Simulation summary

Calculations on the cobalt aluminum oxide Co4Al2O9 (No. 165) with r²SCAN+U yield a volume of 8.5 Å³ per atom.